DD-PBE0 on HSE06 geometries run on c-Si, Tc_Si center, charge 0, spin 1/2, about D2d symmetry, nucleus: Si with 4 Si at 2.36 Å, 5.93 Å from the atom with the most spin, mean of 4 alike finished: net unpaired spin inside the atomic Voronoi polyhedron = 0.004 electrons